Calculated properties

formula & symmetry & functional & shear modulus of elasticity [GPa] & tensile modulus [GPa] & lateral contraction ratio ν & theoretical density [g/cm3] & bulk modulus [GPa] & universal anisotropy factor A$_{U}$ & expt. \\
\hline
monoclinic AcIrH$_{4}$ & C2/c & DFT-r2SCAN & 24.1 & 65.1 & 0.35 & 9.65 & 72.6 & 2.7 & - \\
rhombohedral Zr$_{3}$TaS$_{8}$ & R-3m & r2SCAN+rVV10 & 22.4 & 56.7 & 0.27 & 4.42 & 31.5 & 8.7 & - \\
trigonal BaPtSeO$_{6}$ & P312 & DFT-r2SCAN & 44.7 & 118 & 0.32 & 6.48 & 107 & 1.0 & - \\
tetragonal vanadium phosphide & I4$_{1}$md & DFT-r2SCAN & 119 & 295 & 0.24 & 5.16 & 185 & 0.46 & VP (hexagonal, P63/mmc): density 4.7 g/cm³ \\
orthorhombic NiPtGa & Pnma & DFT-r2SCAN & 47.5 & 132 & 0.39 & 13.5 & 200 & 1.7 & - \\
BaAg2SiTe2Se2 & C2 & r2SCAN+rVV10 & 14.2 & 37.3 & 0.31 & 5.79 & 29.6 & 1.3 & - \\
hexagonal Ni$_{2}$SnTe$_{2}$ & P6$_{3}$/mmc & r2SCAN+rVV10 & 26.6 & 69.2 & 0.30 & 7.90 & 49.9 & 0.76 & - \\
tetragonal La$_{4}$ScIn$_{3}$ & I4/mmm & DFT-r2SCAN & 19.9 & 51.4 & 0.29 & 6.45 & 37.2 & 3.1 & - \\
tetragonal CaY$_{2}$Pd$_{3}$ & P4/mmm & DFT-r2SCAN & 30.6 & 80.8 & 0.32 & 6.87 & 74.7 & 0.11 & - \\
monoclinic yttrium titanium tantalate & P2$_{1}$/c & DFT-r2SCAN & 82.8 & 214 & 0.29 & 6.50 & 165 & 0.21 & - \\
rhombohedral Mn$_{2}$CrGeS$_{6}$ & R3 & DFT-r2SCAN & 38.9 & 101 & 0.30 & 3.93 & 83.2 & 0.09 & - \\
Ti3NiPt2GaAl2 & Amm2 & DFT-r2SCAN & 69.8 & 184 & 0.32 & 8.83 & 165 & 1.3 & - \\
orthorhombic Ca$_{2}$GeN$_{2}$ & Cmce & DFT-r2SCAN & 57.9 & 142 & 0.22 & 3.83 & 84.8 & 0.04 & - \\
Mg2Ag2Ga & C2/m & DFT-r2SCAN & 31.7 & 82.6 & 0.30 & 6.12 & 69.6 & 1.0 & - \\
rhombohedral La$_{2}$Mg$_{16}$Zn & R3m & DFT-r2SCAN & 31.5 & 75.0 & 0.19 & 2.64 & 40.7 & 0.06 & - \\
cheremnykhite (Pb$_{3}$Zn$_{3}$V$_{2}$TeO$_{14}$) & - & DFT-r2SCAN & 23.6 & 63.2 & 0.34 & 6.30 & 63.3 & 0.35 & density 6.374 g/cm³ (trigonal, polycrystal, X-ray density) \\